Computed values

HfZr$_{2}$TiSi$_{4}$ (Pm); PBEsol; electronic DOS in a window of about ±0.4 eV centered on the Fermi energy: 0.332 states/eV per atom
MgCo$_{3}$O$_{4}$ (P2/m), Fe-for-Co substitution (Fe$_{Co}$) (site 1 of 2), 1 in 12; PBEsol; electronic DOS in a window of about ±0.4 eV centered on the Fermi energy: 0.677 states/eV per atom; spin polarization near E$_{F}$: 7.30 %; net spin magnetic moment per cell: 1.136 μ_B; maximum site-projected spin moment: 3.261 μ_B
A15 Nb$_{3}$Ge, W-for-Nb substitution (W$_{Nb}$), 1 in 24; r2SCAN (remark: doubtful); electronic DOS in a window of about ±0.4 eV centered on the Fermi energy: 0.896 states/eV per atom
SbNbS$_{4}$ (P$\bar{6}$m2); vdW-DF-cx (remark: doubtful); electronic DOS in a window of about ±0.4 eV centered on the Fermi energy: 0.576 states/eV per atom
TaNb$_{2}$CN$_{2}$ (P3m1), B-for-C substitution (B$_{C}$), 1 in 4; PBE; electronic DOS in a window of about ±0.4 eV centered on the Fermi energy: 0.454 states/eV per atom
ZrTi3Si3Ge (Pm), neutral Si vacancy (site 2 of 3), 32-atom cell; PBE; electronic DOS in a window of about ±0.4 eV centered on the Fermi energy: 0.563 states/eV per atom
LiZnSb (Pmmn), Ge-for-Sb substitution (Ge$_{Sb}$), under +0.5% of biaxial strain in the (100) plane, 25% Ge; PBE; electronic DOS in a window of about ±0.4 eV centered on the Fermi energy: 0.209 states/eV per atom
ZrAs$_{2}$ (Pnma); vdW-DF-cx; electronic DOS in a window of about ±0.4 eV centered on the Fermi energy: 0.177 states/eV per atom
Heusler LiPd$_{2}$Ga, neutral Pd-site vacancy (V$_{Pd}$), 32-atom cell; PBE (remark: doubtful); electronic DOS in a window of about ±0.4 eV centered on the Fermi energy: 0.364 states/eV per atom
WN (P6$_{3}$/mmc), Nb-for-W substitution (Nb$_{W}$) (site 2 of 2), 1 in 16; PBE; electronic DOS in a window of about ±0.4 eV centered on the Fermi energy: 0.335 states/eV per atom
FePtNi (P3m1), Co-for-Fe substitution (Co$_{Fe}$), under -1% of biaxial strain in the (0001) plane, 25% Co; PBEsol; electronic DOS in a window of about ±0.4 eV centered on the Fermi energy: 0.948 states/eV per atom; spin polarization near E$_{F}$: -59.86 %; net spin magnetic moment per cell: 14.23 μ_B; maximum site-projected spin moment: 2.885 μ_B
Co3Au (Pm-3m); PBEsol; electronic DOS in a window of about ±0.4 eV centered on the Fermi energy: 1.159 states/eV per atom; spin polarization near E$_{F}$: -77.09 %; maximum site-projected spin moment: 1.718 μ_B
Fe$_{4}$C (Pm$\bar{3}$m); r2SCAN; electronic DOS in a window of about ±0.4 eV centered on the Fermi energy: 0.801 states/eV per atom; spin polarization near E$_{F}$: -33.61 %; maximum site-projected spin moment: 3.099 μ_B
HfZrTi6N8 (P2/m); optB88-vdW; electronic DOS in a window of about ±0.4 eV centered on the Fermi energy: 0.414 states/eV per atom; mixing enthalpy with respect to R$\bar{3}$m ZrTi$_{3}$N$_{4}$ and R$\bar{3}$m HfTi$_{3}$N$_{4}$: 1.252 meV/atom
Li$_{5}$TiNAs$_{2}$ (P4/mmm), Sc-for-Ti substitution (Sc$_{Ti}$), 1 in 4; r2SCAN; electronic DOS in a window of about ±0.4 eV centered on the Fermi energy: 0.188 states/eV per atom
rock-salt NbC; LDA; electronic DOS in a window of about ±0.4 eV centered on the Fermi energy: 0.364 states/eV per atom